| Crystal | System | Method | Remark | k_B T² d ln k_des/dT for molecular desorption at 250 °C [eV] | Base-10 logarithm of the rate constant for desorption of the intact molecule in s⁻¹ at 150 °C | Base-10 logarithm of the rate constant for desorption of the intact molecule in s⁻¹ at 250 °C | Base-10 logarithm of the rate constant for desorption of the intact molecule in s⁻¹ at 350 °C |
|---|---|---|---|---|---|---|---|
| clean Co(0001) | dicarbonyl(cyclopentadienyl)cobalt adsorbed on a full inhibitor layer of (dimethylamino)trimethylsilane (bound by SiMe3(NMe2) → SiC5H14N* + ½ H2; 2.0 per nm²), supercell area of 1.47 nm² | transition-state theory on optB88-vdW//r2SCAN+rVV10 | not checked against measurements; with estimated vibrations | 1.64 | -1.0 | 2.8 | 5.3 |